Relaxed structures from a DFT study of N on O's site near the interface of amorphous Al2O3 on amorphous InGaZn4O7

They can include metastable forms and reference structures, such as a clean host or a free molecule. Learned potentials proposed many of the starting structures, and made any amorphous part.

A periodic cell (Al104Ga22In22NO309Zn88, charge +2, net moment 1 μB), relaxed in HSE06:
546
Lattice="11 11 0 -11 11 0 0 0 25.5228" pbc="T T T"
Zn 3.609 4.39 0.046
O 2.192 11.316 -0.001
Al -7.358 12.354 0.04
Al 3.63 12.353 0.033
Zn 3.583 15.4 0.025
Zn 0.571 1.344 0.184
O -2.417 7.772 0.172
Zn 0.57 12.343 0.166
O -5.447 14.898 0.161
O 5.53 14.889 0.16
O -2.43 18.762 0.18
Al -0.287 4.599 0.334
Zn 2.306 6.939 0.289
Zn -5.902 8.654 0.346
Al -0.294 15.588 0.323
Zn -0.456 7.909 0.412
Zn 5.112 8.64 0.368
Zn 2.249 17.981 0.371
Zn -0.467 18.912 0.388
Ga -4.333 11.508 0.485
Ga 6.656 11.505 0.502
In -3.406 5.84 0.648
O -3.981 9.739 0.565
O 7.015 9.736 0.579
In -3.418 16.829 0.65
O 3.216 8.823 0.755
O -7.783 8.85 0.78
O 3.012 5.616 1.424
O -4.98 7.219 1.399
O 6.033 7.2 1.429
Zn -2.368 13.328 1.388
Zn 8.634 13.296 1.413
O 3.008 16.609 1.426
O -7.021 12.871 1.699
O 3.963 12.875 1.691
O -0.557 1.559 1.826
O -0.561 12.564 1.81
O -3.218 3.979 2.046
O -0.127 4.495 2.118
O 0.851 7.62 2.101
In -3.26 8.455 2.105
In 7.755 8.457 2.112
O -4.1 12.37 2.094
O 6.871 12.364 2.111
O -3.223 15.009 2.057
O -0.121 15.477 2.107
O 0.883 18.597 2.068
In 5.738 14.204 2.241
In -5.263 14.193 2.255
Zn -6.521 6.534 2.355
Zn 4.471 6.53 2.371
Zn 1.363 5.731 2.542
O -2.356 6.588 2.55
Zn -8.64 8.894 2.617
Zn 2.361 8.895 2.572
Zn 1.372 16.697 2.565
O -2.28 17.619 2.589
Zn -0.333 10.905 2.763
Zn 10.714 10.904 2.8
O -1.479 9.353 2.971
O -9.318 10.686 3.046
O 1.661 10.686 3.028
Ga -7.94 11.957 3.035
Ga 3.048 11.968 3.023
O -1.472 20.373 2.957
Zn 0.332 2.81 3.143
Zn 0.331 13.802 3.152
O -6.121 15.871 3.295
O 4.904 15.889 3.292
Zn -0.517 7.69 3.53
Zn -0.534 18.67 3.474
In -2.085 4.826 3.631
O -7.206 7.896 3.621
O 3.781 7.914 3.611
O 6.944 9.572 3.639
In -2.057 15.831 3.644
O -4.048 9.565 3.653
O 2.177 2.45 3.782
O -6.578 11.002 3.811
O 4.371 11.019 3.849
Zn -4.66 11.623 3.825
Zn 6.283 11.637 3.846
O 2.171 13.435 3.805
O 1.938 5.482 4.433
Zn 5.266 8.95 4.425
Zn -5.744 8.954 4.431
O -5.446 13.516 4.355
O 5.509 13.546 4.356
O 1.95 16.425 4.45
In 3.417 3.886 4.587
Ga -2.363 9.98 4.619
Ga 8.63 9.999 4.599
In 3.475 14.85 4.563
O -0.809 3.401 4.681
O -0.798 14.405 4.678
Zn -5.252 5.723 4.848
O -0.745 11.159 4.778
O 10.262 11.154 4.792
Zn -5.256 16.734 4.817
O 0.934 19.354 4.792
O 0.917 8.414 4.881
O -1.063 6.328 5.017
Zn 1.053 10.375 5.05
Zn 2.597 7.327 5.071
O -1.049 17.305 5.076
Zn 2.608 18.268 5.064
Zn -9.976 10.31 5.17
O -3.434 5.001 5.289
O -3.439 16.024 5.273
O -3.348 11.383 5.388
O 7.641 11.413 5.351
O -4.653 7.37 5.575
O 6.324 7.372 5.57
In 0.359 4.852 5.716
Zn -6.699 11.538 5.669
Zn 4.188 11.466 5.735
In 0.374 15.823 5.758
O -2.093 19.627 5.811
Ga -2.881 6.838 5.92
O -2.094 8.628 5.853
Zn -1.607 12.51 5.949
Zn 9.373 12.554 5.898
Ga -2.898 17.867 5.924
O 4.62 4.635 6.052
O -8.561 11.277 6.14
In -4.558 14.243 6.143
O 4.605 15.631 6.077
O -6.02 9.719 6.213
O 5.019 9.737 6.183
O 2.332 11.206 6.242
In 6.395 14.208 6.189
In -0.239 18.938 6.517
In -0.246 7.965 6.59
O 1.763 3.592 6.655
O 1.687 14.584 6.793
Zn 1.469 1.676 6.918
O 3.201 7.712 6.862
Zn -4.411 10.726 6.901
Zn 6.573 10.791 6.883
O 3.226 18.661 6.852
O -5.599 12.443 7.032
O 5.304 12.441 7.043
Zn 1.462 12.657 7.087
O 8.13 13.423 7.147
O -2.818 13.491 7.126
Zn -5.678 8.073 7.225
Zn 5.273 8.125 7.211
Zn -8.129 9.588 7.288
O 0.8 20.483 7.347
O 0.503 6.149 7.424
Zn 2.71 9.575 7.459
O 0.502 17.191 7.461
O -0.325 1.482 7.554
O -0.36 12.425 7.644
O 0.731 9.336 7.71
O -2.335 6.815 7.751
O -2.388 17.877 7.775
Zn 4.622 5.106 7.93
Zn 4.601 16.071 7.978
O -4.807 15.021 8.183
O 6.178 14.992 8.21
Zn 2.238 6.819 8.252
Zn 2.285 17.795 8.269
O -4.252 9.567 8.435
O 6.667 9.612 8.415
Zn -1.36 2.819 8.533
Ga 1.892 3.817 8.501
O -5.456 6.699 8.548
O 5.529 6.748 8.534
Zn -6.832 12.158 8.516
Zn 0.003 21.791 8.477
Zn 4.159 12.19 8.606
Zn -1.332 13.855 8.552
Ga 1.87 14.837 8.637
Zn -0.014 10.799 8.693
Zn -4.09 13.286 8.688
Zn -3.75 5.57 8.835
Zn 6.932 13.317 8.8
Zn -3.769 16.623 8.756
Zn -0.83 5.683 8.95
O -7.154 10.264 8.858
O -8.475 13.122 8.894
O 3.749 10.298 8.957
O 2.484 13.119 8.972
Zn -0.797 16.747 8.951
O 3.053 5.1 9.072
In -2.663 8.443 9.122
In 8.165 8.459 9.187
O 3.052 16.127 9.159
O -2.274 15.492 9.318
O 0.343 3.989 9.432
O -2.274 4.389 9.364
O 0.297 15.032 9.541
O 9.497 10.031 9.569
O -1.59 10.118 9.73
O 2.349 7.648 9.943
O -5.376 12.358 9.87
O 2.182 18.743 9.904
Zn -5.312 10.175 10.043
Zn 5.58 10.212 10.044
O 5.649 12.341 9.963
O -9.844 10.911 10.105
O 8.53 12.93 10.08
O -2.541 13.048 10.075
O -0.651 7.106 10.265
O 1.079 10.969 10.327
O -3.505 7.076 10.427
Zn -5.494 7.209 10.408
Zn 5.402 7.298 10.367
O -0.661 18.013 10.426
O -3.573 18 10.499
In -8.152 9.569 10.564
In 2.745 9.596 10.718
Ga 8.494 11.219 10.696
Ga -2.527 11.37 10.811
In -8.956 12.643 10.913
Ga -2.705 14.705 10.962
Ga -2.63 3.6 11.117
Zn 3.313 5.155 11.081
Ga 0.98 7.242 11.068
In 2.055 12.688 11.058
O -6.276 8.801 11.208
O 7.213 10.06 11.185
Ga 1.006 18.206 11.175
Zn -0.157 20.963 11.159
O 4.684 8.847 11.261
Ga -5.646 13.348 11.35
Zn 3.421 16.078 11.289
Zn 0.285 4.316 11.409
Zn -0.317 9.982 11.445
O -3.956 10.486 11.427
Ga 5.345 13.432 11.41
O -4.481 14.794 11.432
O 6.562 14.836 11.375
O -7.344 14.176 11.49
O 3.653 14.153 11.527
Zn 0.237 15.42 11.558
O -7.658 11.237 11.742
Zn -2.095 6.954 11.773
Zn -2.085 17.806 11.773
O -1.498 4.887 11.864
O 4.767 6.14 11.889
O 3.396 11.285 11.856
O 1.585 5.715 12.032
O -6.075 6.118 11.98
O 1.102 8.792 12.043
O -1.679 15.823 12.018
O 0.529 2.483 12.056
O 1.66 16.721 12.088
O 0.866 19.745 12.133
O 9.617 11.054 12.16
O -1.347 11.442 12.197
O 0.605 13.649 12.218
Zn -4.738 16.306 12.602
O -1.658 8.686 12.673
Zn -4.555 5.25 12.803
O 8.439 13.495 12.845
Ga -0.938 1.649 12.967
Zn -6.258 7.855 12.981
Zn 4.664 7.87 12.996
Zn 7.544 9.503 12.985
Zn -3.311 9.625 13.017
O -5.607 12.546 13.077
O 5.597 12.564 13.117
Ga -0.909 12.911 13.224
O -2.704 13.562 13.243
Al -7.086 11.462 13.367
Al 4.065 11.511 13.443
O -2.193 18.97 13.362
Zn -7.174 14.17 13.499
O -3.036 6.258 13.618
Zn -0.028 8.617 13.724
Zn -1.393 5.249 13.803
Zn -0.222 19.454 13.765
O 2.941 7.528 13.858
Zn -2.144 15.436 13.943
O 3.029 18.559 13.856
Al 1.894 6.089 13.967
O 6.255 8.3 14.142
O -4.607 8.428 14.121
O -8.142 12.605 14.075
Ga 7.098 13.313 14.115
Zn 4.298 14.243 14.091
Al 2.032 17.095 14.094
Zn 1.259 2.646 14.224
O 2.685 4.48 14.201
O 0.143 6.703 14.191
Zn 1.528 13.684 14.176
O -3.705 16.569 14.18
O 3.159 12.671 14.289
Ga -4.066 12.871 14.312
O 6.212 14.998 14.337
O 2.727 15.438 14.254
O 0.345 17.704 14.326
O -0.375 3.835 14.448
O -6.823 10.008 14.354
O 4.2 9.979 14.386
O 0.206 12.174 14.413
O -0.091 1.19 14.454
O 7.164 10.666 14.541
O -0.507 14.722 14.48
O -3.863 10.864 14.646
O 1.154 20.614 14.785
Al -8.223 8.926 14.933
O 1.233 9.603 14.897
Al -3.292 18.353 14.868
Al -3.405 7.339 15.001
Al 2.845 8.884 14.97
N -5.246 14.317 15.119
Al -5.253 9.786 15.285
Al 5.788 9.765 15.291
Al -10.728 10.932 15.555
Al 0.367 10.986 15.611
O 7.802 12.836 15.754
O -6.29 13.837 15.83
Al -4.804 16.134 15.849
O 1.748 6.014 15.908
O -1.883 7.799 15.852
O 4.43 5.539 16
Al 0.1 6.736 16.02
O 9.635 10.292 15.972
O -1.295 10.376 15.989
Al 8.065 11.106 15.99
O -3.084 12.842 15.976
O 4.405 16.667 16.015
O -1.85 18.602 16.002
Al 2.842 4.552 16.061
Al -2.854 11.149 16.145
Al 5.938 15.73 16.063
O 1.946 17.056 16.07
Al 0.27 17.751 16.101
O 1.496 3.261 16.245
Al -0.261 3.811 16.171
O -4.132 6.342 16.23
O 4.596 14.23 16.154
Al -0.152 14.842 16.173
Al 3.014 15.42 16.161
O 6.737 6.739 16.26
O 1.543 14.25 16.268
O -0.918 5.428 16.634
O 3.257 8.335 16.588
O -7.808 8.49 16.571
O -5.644 11.094 16.602
O 5.333 11.187 16.586
O -4.575 8.871 16.677
O 6.66 9.138 16.743
O -3.384 15.38 16.819
O -0.659 16.438 16.784
O -3.581 4.099 16.996
Al -1.226 8.935 17.022
O -10.082 11.534 16.99
Al -1.269 19.885 17.04
O 0.371 8.163 17.09
O 0.871 11.563 17.107
Al 4.831 12.802 17.139
O 0.385 19.242 17.123
Al -6.057 12.671 17.234
O -1.135 2.841 17.278
O -1.058 13.944 17.307
Al 3.666 6.467 17.43
Al 3.495 17.459 17.395
Al 1.621 1.984 17.495
Al -2.924 13.727 17.524
Al -2.472 5.339 17.571
Al 1.621 13.009 17.564
Al 7.964 13.431 17.553
Al -2.244 16.494 17.611
Al -4.587 7.415 17.782
Al 6.526 7.596 17.828
Al 1.976 8.586 17.841
O -3.266 10.878 17.834
O 7.783 11.234 17.778
O 3.112 4.701 17.85
O -7.685 12.563 17.903
O 3.099 15.704 17.95
Al 1.977 19.693 17.852
Al -4.903 10.177 18.015
Al 6.152 10.377 18.029
O 3.284 12.526 17.955
O -4.791 13.541 18.142
O 6.15 13.35 18.229
O -5.968 6.514 18.418
O 5.125 6.613 18.447
O -3.223 6.597 18.58
O 2.503 7.137 18.619
O -3.138 17.667 18.594
O 2.478 18.232 18.64
O -1.451 9.426 18.702
O 9.443 9.451 18.7
O 2.267 10.002 18.816
O 1.126 2.937 18.891
O -8.74 10.088 18.852
O 1.13 13.947 18.968
Al -0.79 3.096 19.126
O -1.797 4.603 19.121
O -5.104 8.79 19.071
O 5.994 8.898 19.061
O -2.192 12.901 19.059
Al -0.762 14.077 19.137
O -1.837 15.57 19.143
Al 3.354 11.326 19.249
O 8.805 12.96 19.192
Al -2.036 11.139 19.262
O -5.858 11.239 19.268
Al 8.98 11.195 19.29
Al -7.644 11.398 19.268
Al 2.524 4.163 19.409
O 5.117 11.183 19.369
Al 2.534 15.188 19.509
Al 5.762 14.117 19.743
Al -5.237 14.164 19.726
O -4.526 4.709 20.078
O 1.205 5.266 20.059
Al -5.794 5.94 20.078
Al 5.241 5.986 20.091
O 0.782 8.387 20.134
Al -0.946 8.494 20.088
O -7.045 14.126 20.067
O 3.969 14.123 20.128
O -4.513 15.741 20.075
O 1.157 16.311 20.072
O 0.754 19.446 20.138
Al -0.975 19.533 20.085
Al -2.802 5.631 20.169
Al -2.799 16.658 20.184
Al 2.1 6.934 20.329
O -0.299 11.258 20.268
O 10.699 11.268 20.266
Al 2.046 17.972 20.337
Al 1.21 10.132 20.407
Al -9.786 10.169 20.43
O -1.662 7.01 20.477
O -1.607 18.006 20.499
O 3.629 5.605 20.636
Al -5.974 8.643 20.598
Al 5.07 8.686 20.567
O -3.223 10.81 20.573
O 7.772 10.822 20.577
O 3.587 16.596 20.649
O 2.466 11.403 20.775
O -8.534 11.468 20.797
O -0.393 3.034 20.948
Al -4.86 11.39 20.87
Al 6.133 11.383 20.919
O 3.347 8.344 20.967
O -7.693 8.357 21
O -0.452 14.038 20.965
O -5.092 13.111 21.13
O -5.141 7.171 21.199
O 5.903 7.214 21.187
O 5.939 13.107 21.18
Al 0.649 4.354 21.43
Al 0.585 15.383 21.426
O -5.717 10.037 21.621
Al -0.224 1.436 21.683
O -1.44 9.195 21.657
O 5.317 10.005 21.675
Al -0.227 12.429 21.673
O -1.452 20.21 21.666
Al -6.771 13.671 21.837
Al 4.285 13.648 21.86
O -2.596 5.552 22.038
O 2.196 14.777 22.044
O -2.622 16.581 22.045
O 2.266 3.746 22.062
O 1.869 6.625 22.127
O 1.845 17.653 22.144
Al -1.958 7.297 22.2
Al -2.566 10.492 22.231
Al 8.426 10.501 22.242
Al -1.941 18.316 22.212
O 0.981 10.062 22.349
O -10.034 10.109 22.358
Al 3.332 5.351 22.509
O -1.74 12.132 22.525
O 9.261 12.143 22.533
Al 3.298 16.349 22.512
Al -8.629 11.345 22.592
Al 2.373 11.318 22.564
Al 3.001 8.083 22.731
Al -8.015 8.077 22.762
O -7.021 12.176 22.769
O 3.977 12.155 22.764
O -6.251 15.103 22.809
O 4.727 15.096 22.833
O 1.096 12.611 22.929
O 1.089 1.636 22.955
O -0.159 4.806 22.96
O -3.352 7.941 23.009
O 7.661 7.959 23.019
O -4.151 11.346 22.967
O 6.854 11.344 22.99
O -0.206 15.842 22.958
Al -5.013 7.227 23.087
Al 6.005 7.244 23.082
O -6.776 6.841 23.172
O 4.243 6.851 23.154
Al -2.002 4.583 23.341
O -0.543 7.489 23.271
Al -2.024 15.6 23.341
O -0.541 18.52 23.298
Al -0.362 9.309 23.358
Al -5.922 10.593 23.367
Al 5.08 10.574 23.394
O -3.418 14.395 23.389
O 7.585 14.395 23.411
Al -0.363 20.337 23.373
O -7.73 9.868 23.488
O 3.278 9.857 23.484
Al -3.082 12.675 23.531
Al 0.844 6.36 23.638
Al 7.92 12.676 23.551
Al 0.837 17.366 23.654
Al 1.676 3.281 23.787
Al 1.665 14.27 23.762
O -2.019 9.953 23.893
O 8.981 9.968 23.909
Al -4.929 15.231 23.991
Al 6.065 15.23 24.002
O 2.321 5.11 24.091
O -5.23 8.893 24.066
O 5.778 8.883 24.093
O 2.293 16.098 24.087
O -4.452 5.893 24.22
O 1.953 7.88 24.189
O -4.448 16.896 24.213
O 1.952 18.884 24.228
Al -3.281 8.897 24.549
Al 7.72 8.905 24.561
O -7.957 13.746 24.771
O 3.024 13.738 24.759
Al -8.861 9.587 25.011
Al 2.135 9.575 24.99
O 0.423 3.178 25.11
O -1.892 4.762 25.117
O 0.317 9.544 25.069
O -5.931 11.425 25.073
O 5.06 11.419 25.084
O 0.399 14.167 25.075
O -1.912 15.746 25.125
O 0.318 20.565 25.081
O -2.97 12.487 25.254
O 8.023 12.479 25.274
O 0.384 6.161 25.416
O 0.359 17.154 25.415
O -8.802 11.332 25.518
